First-principles data

Within r2SCAN+rVV10, a surface Ru atom (bonded to H and 9 Ru, and to C of the adsorbate; 0.1 Å above the adsorbate-free surface's top heavy atom) beside the adsorbed product of the step NMe2* → MeN=CH2* + H* (earlier: NMe2 is adsorbed alone) on bare Ru(0001) surface (surface concentration Γ = 0.99 nm⁻²) (remark: the product may have lower forms) is found to have a Ru-H bond distance of 1.83 Å, a shortest Ru–Ru bond length of 2.65 Å, a Ru-Ru bond length (max) of 2.74 Å and a d(Ru–C_ads) of 2.12 Å.